## intermetallic Ti6Co4CuAg (space group I4/mmm)
MACE-MPA-0 (machine-learned potential) results
isotropic shear modulus μ (Hill approximation): 42.29 GPa
Young's modulus (Voigt–Reuss–Hill average): 115.0 GPa
highest Gamma-point phonon wavenumber of the calculated cell: 325.4 1/cm
Voigt-Reuss-Hill Poisson ratio ν_VRH: 0.360
longitudinal wave velocity of the polycrystalline aggregate: 5.345 km/s
polycrystalline shear wave velocity: 2.500 km/s